DFT results

Within PBEsol, the band of the Ge-Si stretch of SiH2 bonded to Cl and Ge (one mode per cell) at the reacting site after the step SiH2Cl2(g) → SiH2Cl* + Cl* (at neighbouring atoms of two dimers in one row (bare Ge and bare Ge)) on Si(001)-2×1 with adsorbed H on all spectator sites (cell area 2.4 nm²) (remark: the product may have lower forms) is found to have a harmonic wavenumber of 333 cm-1.